Computed values

Compound	System	Method	Remark	Absolute height of the 1st of 4 peaks in the oxygen K-edge absorption spectrum [Mb]	Cross section at the 2nd of 4 maxima in the O K-edge NEXAFS [Mb]	O K-edge absorption cross section at the 3rd of 4 peaks [Mb]	σ_peak (O K-edge, peak 4 of 4) [Mb]
In-Ga-Zn oxide (amorphous, 5:1:3 metal atomic ratio)	O atom (neighbours In at 2.03 Å (which has 6 O), In at 2.08 Å (6 O), Zn at 2.11 Å (5 O), In at 2.27 Å (6 O)), melt-quench model no. 2, without defects, 1 eV smearing, energy calibration from the experimental ZnO peak position	r²SCAN with a full core hole	not checked against measurements; a learned potential made the glass	1.08	0.75	0.60	0.60